| Formula | Symmetry | System | Theory | Remark | Result |
|---|---|---|---|---|---|
| In-Ga-Zn oxide (amorphous, 10:1:1 metal atomic ratio) | - | O atom (bonded to 3 In and 1 Ga; 2.95 Å from the defect) at an O vacancy with one H 2.5 Å away (charge -1; as H on metal; the missing O was bonded to 3 In and 1 Ga; the metals nearest to the vacant site are Ga at 1.6 Å, In at 2.1 Å, In at 2.2 Å, In at 2.4 Å and In at 3.6 Å) | r²SCAN | such values missed their lab check; a learned potential made the glass; the structure isn't a minimum in HSE06; metals trap two of the electrons, and in HSE06 such forms are almost never as stable as charge +1 | C_Q (e²qQ/h) of ¹⁷O -2.06 MHz; electric-field-gradient (EFG) asymmetry η 0.45 |
| cubic Y<sub>2</sub>O<sub>3</sub> | Ia-3 | germanium on the yttrium site paired with the oxygen self-interstitial, minimum-energy configuration at every charge state | r²SCAN | the supercell may bias an open shell's anisotropy; not checked against measurements | lowest principal elastic dipole moment at charge +2 and E<sub>F</sub> = E<sub>v</sub> (positive sign: defect expands the lattice) -5.7 eV; middle eigenvalue of the elastic dipole tensor, charge state +2, E<sub>F</sub> at the valence band maximum (positive for lattice expansion) -4.9 eV; largest principal value of the elastic dipole tensor in charge state +2 with the Fermi level at the VBM (positive for lattice expansion) 1.6 eV |
| a-HfO<sub>2</sub> with OH coverage of 6.7 nm⁻² | - | surface Hf atom (bonded to 6 O, and to Cl of the adsorbate; 3.1 Å below the adsorbate-free surface's top heavy atom) beside the adsorbed product of the step O-H* + TaCl5 → O-TaCl4* + HCl, 0.84 nm⁻² coverage | PBEsol ΔSCF on r2SCAN+rVV10 geometries | its lab check passed, but had no case like this; one small patch, and a learned potential made the glass; its calibration, in a metal, may not carry over; the product may have lower forms; less sure for a transition metal in a compound | BE(Hf 4f7/2) relative to E<sub>vac</sub> of the surface prior to adsorption (single-line experimental calibration) 20.67 eV |
| hafnium zirconium oxide HfZrO<sub>4</sub> | Pc | aluminum on the hafnium site paired with silicon on the hafnium site, orthorhombic (polar), alternately stacked (001) planes of Hf and Zr, defect charge -1, C1 point symmetry | r²SCAN | - | interatomic distance d_Si–O from the defect Si, averaged over 4 adjacent O atoms 1.658 Å; total spin moment m<sub>spin</sub> 0 μB |
| β-Si<sub>3</sub>N<sub>4</sub> | P6<sub>3</sub>/m | vanadium on the silicon site, charge -2, spin 3/2, about Cs symmetry, nucleus: V with 4 N at 1.98 to 2.00 Å, part of the defect and with the most spin | DD-PBE0 on HSE06 geometries | transition-metal guests' couplings missed their lab check; the orbital term is left out, and may be large | isotropic ⁵¹V hyperfine coupling constant -94.5 MHz; vanadium-51 axial hyperfine parameter b (with A∥ = a + 2b) -17.4 MHz |
| oxidation of the Si-Si bond in the silicon cluster model Si(SiH<sub>3</sub>)(OH)<sub>2</sub>-SiH<sub>3</sub> by H<sub>2</sub>O<sub>2</sub> in aqueous solution | - | 6 additional explicit water molecules, 1 M etchant, stepwise oxidation | LC-ωPBE-D3(BJ)/SMD//B3LYP-D4 | this method missed its lab check | Gibbs energy of activation at 25 °C taken as the largest increase from the reactants or any preceding minimum 110.4 kJ/mol; log₁₀(k<sub>TST</sub>/s⁻¹) per bond (25 °C, [etchant] = 1 M) -6.5 |
| HfB2 | P6/mmm | Sn on B's site | optB86b-vdW on r2SCAN geometries | not checked against measurements; may not be converged with the cell's size | Sn impurity formation energy, referenced to bulk Sn and bulk B 7.93 eV |
| Sb diffusion along the (11-21)[1-100] symmetric tilt grain boundary in hcp Ru | - | - | RPBE | the same calculation in r2SCAN missed its lab check | solute segregation energy from the preferred site in bulk ruthenium (negative for binding) -0.54 eV |
| Si | - | aluminum on a lattice site paired with selenium on a lattice site, charge 0, spin 1/2, about C3v symmetry, nucleus: Si with 4 Si at 2.36 Å, 3.86 Å from the atom with the most spin, mean of 3 alike | r2SCAN on HSE06 geometries | probably depends on the cell's size; the isotropic part lacks core polarization | ²⁹Si Fermi contact term -12.2 MHz; A<sub>dip</sub>(²⁹Si) (A∥ = A<sub>iso</sub> + 2A_dip) -0.77 MHz |
| molybdenum silicide MoSi<sub>2</sub> | I4/mmm | free-standing wire, 2.04 nm across and running along [100],, wire stoichiometry Mo<sub>26</sub>Si<sub>52</sub>, 78 atoms in the 1D unit cell | RPBE on rescaled r2SCAN geometries | functionals differ widely on its moments; its moments gain little, and may vanish with more k-points | Fermi-level DOS per atom 0.432 states/(eV atom) |
| amorphous In-Ga-Zn oxide (In:Ga:Zn = 1:4:1) | - | O atom (bonded to 3 Ga at 1.87 to 1.89 Å), defect-free, quenched sample 8 | r2SCAN with semicore states | such values missed their lab check; a learned potential made the glass | C_Q (e²qQ/h) of ¹⁷O 6.01 MHz |
| a Ge vacancy near the interface of Al2O3 on Ge(001) | - | 4.7 Å into the Ge from interface 1, the upper (001) face of Ge against Al2O3, at a site bonded to 4 Ge | r²SCAN | one site in one model; one charge is only metastable; not converged with the cell's size; the same calculation in HSE06 missed its lab check | defect level (0/-1) above E<sub>V</sub> of germanium -0.09 eV; defect level (0/-2) above E<sub>V</sub> of germanium -0.18 eV; defect level (-1/-2) above E<sub>V</sub> of germanium -0.26 eV; defect level (-2/-3) above E<sub>V</sub> of germanium 0.41 eV |
| α-cristobalite SiO2(101) with 4.9 single silanols per nm² | - | C atom (in C5H5Ni; bonded to H, 2 C and Ni; one of 5 alike) of the adsorbed product of the step O-H* + NiCp2 → O-Ni(C5H5)* + CpH, coverage 0.61 per nm² | HSE06 ΔSCF on r2SCAN+rVV10 geometries | its lab check passed, but had no case like this; the product may have lower forms | BE(C 1s) relative to E<sub>vac</sub> of the surface prior to adsorption (single-line experimental calibration) 290.63 eV |
| bare Ge(100), with buckled dimers (p(2×2)) | - | surface Ge atom (bonded to 3 Ge, and to N of the adsorbate; 0.7 Å below the adsorbate-free surface's top heavy atom) beside intact adsorbed N2H4, coverage 0.78 per nm² | r2SCAN+rVV10 | - | min. Ge-Ge bond distance 2.46 Å; maximum Ge–Ge bond length 2.56 Å; d(Ge–N_ads) 2.09 Å |
| Si at the Σ3 (112)[1-10] symmetric tilt grain boundary (coherent twin) in bcc W | - | solute coverage 1.36 atoms/nm² | r²SCAN | this method missed its lab check | segregation energy at the most stable site, relative to the most stable site in bulk W (negative = bound) -0.41 eV |
| rhodium silicide RhSi | P2<sub>1</sub>3 | B20 structure, shear plane (001), shear direction [010], other stress components held at zero | r²SCAN | - | ρv² of the slowest elastic wave under 14% shear strain 28.7 GPa |
| bare h-La<sub>2</sub>O<sub>3</sub>(0001) | - | C atom (bonded to 3 H and N; one of 4 alike) of intact adsorbed SiMe2(NMe2)2, 0.83 nm⁻² coverage | r2SCAN ΔSCF on r2SCAN+rVV10 geometries | not checked against measurements | initial-state C 1s binding-energy shift vs. C bound to 3 H and N in gas-phase bis(dimethylamino)dimethylsilane -0.16 eV |
| Si-Br cleavage reaction between the OH⁻ anion and halogen-etched silicon in aqueous media (cluster model: Si(SiH<sub>3</sub>)<sub>3</sub>-Br) | - | no explicit water beyond the model, etchant concentration 1 mol·L⁻¹, direct mechanism, no adduct formed | ωB97M-V/C-PCM//B3LYP-D4 | this method missed its lab check; the change with temperature is unreliable; rough, as its top isn't a saddle; with so few waters the barrier may be far off | log₁₀(k<sub>TST</sub>/s⁻¹) per bond (80 °C, [etchant] = 1 M) 8.9 |
| gaseous Mo(O)MeCl | - | name: chloro(methyl)oxomolybdenum | binary-encounter-Bethe (BEB) theory on G0W0 levels//ωB97X-D3(BJ) | not checked against measurements | maximum of the total ionization cross section σ<sub>ion</sub>(E) for electron collisions 13.2 Å²; electron ionization (EI) cross-section peak energy 75 eV |
| N diffusion along the coincidence interface of Cu(111) with bcc Ta(110) | - | 14:10 surface cells in registry, relative rotation 10.2°, tantalum strained by 3.1% and -2.7% | RPBE | the same calculation in r2SCAN missed its lab check; an idealized interface; the defect probably lies lower away from the interface | solute segregation energy from the preferred site in bulk copper (negative for binding) -4.33 eV |
| Ir_Mo in Mo<sub>3</sub>Si(110) (Si-terminated, site depth 0.6 Å) | - | - | RPBE on rescaled rev-vdW-DF2 geometries | the same calculation in rev-vdW-DF2 missed its lab check on pure metals | energy to replace one molybdenum atom with iridium using the elemental solids as reservoirs -0.08 eV; E<sub>seg</sub> (vs. equivalent site 4.1 Å deep, negative when this site is preferred) -0.77 eV |
| hafnium nitride HfN | Fm-3m | Mg replacing Hf at the metal-centered coherent twin boundary (cations on the twin plane), (111), | RPBE on r2SCAN geometries | not checked against measurements | E<sub>seg</sub> at the site nearest the fault plane, negative for binding 0.947 eV; E<sub>seg</sub> at the most stable site near the fault, negative for binding -0.025 eV |
| Zn and Ti co-doped wurtzite GaN (8.33% and 8.33% of cation sites, respectively) | - | ε = +2% (biaxial), (0001) film, Ga<sub>40</sub>Zn<sub>4</sub>Ti<sub>4</sub>N<sub>48</sub> SQS supercell, collective wurtzite-to-wurtzite inversion via the layered-hexagonal geometry | r²SCAN | not checked against measurements | polarization switching barrier 374.3 meV per formula unit; total energy change on polarization reversal with the dopant configuration frozen 1.2 meV per formula unit; P<sub>s</sub> along c (ΔP/2) 123.8 μC/cm2 |
| a regular Si-O bond near the interface of SiO2 on Si0.5Ge0.5(001) strained to Si | - | 0.8 Å into the amorphous SiO2 from interface 1, total charge 0, reaction: among the atoms of Si-O + H2O, a step that breaks O-H and forms Si-O, Si-O and O-H | HSE | one path at one site in one model; not checked against measurements | energy of reaction (final minus initial state) 1.32 eV |